DFT results

According to PBEsol, the band of the O-H stretch of OH bonded to Si (the lower in wavenumber of 2 such; one mode per cell) at the reacting site after the step O-H* + SiH2I2 → O-SiH2I* + HI on hydroxylated (101) face of α-cristobalite SiO<sub>2</sub> with 4.9 OH nm⁻² present as single silanols (in-plane cell area of 1.6 nm²) (remark: not checked against measurements; the product may have lower forms; rough, from few k-points) has a per-cell infrared absorption intensity summed over x and y in the surface plane of 670 km/mol.